Simulation summary

corundum (aluminum(III) oxide), defect pair of an interstitial hydrogen atom and substitutional germanium on the aluminum site, charge +1, spin 1/2, about C1 symmetry, nucleus: Al with 6 O at 1.83 to 1.99 Å, 3.45 Å from the atom with the most spin
functional: PBEsol on HSE06 geometries
remark: this charge is never the stable one
e²qQ/h of ²⁷Al: -2.92 MHz
Voronoi spin population of the atom: 0.005 electrons